Calculated properties

VN (P6̄m2, No. 187), bound F–vacancy pair, with the vacancy on the N site,, F coordinated by 6 V and 8 N | r²SCAN | shortest F-V distance 2.13 Å | shortest F-N distance 2.62 Å | distance of F from the nearest ideal N site (a vacated one) 0.00 Å